First-principles data

Co16Si7BP8 (space group P1), slab: large; r2SCAN (remark: +0.11 eV on another face); adsorption energy of H2O less that of NH3 by r2SCAN: 0.47 eV